Simulation summary

At the r2SCAN+rVV10 level, a full inhibitor layer of pyridine (bound by pyridine → pyridine*) on a-Ta2O5 with an OH site density of 4.7 sites/nm² (1.27 nm² periodic slab, molecular surface concentration 1.6 nm⁻²) (remark: one more molecule would fit; one patch of a glass that a learned potential made; the slab has a lower form) shows an average nitrogen–tantalum distance for the bonds that attach the adsorbate to the surface of 2.40 Å, a mean Bader (QTAIM) charge of a molecule's largest adsorbed fragment of 0.09 e and a change in cell dipole moment relative to the uninhibited surface, positive with the positive end outward of 0.56 e Å.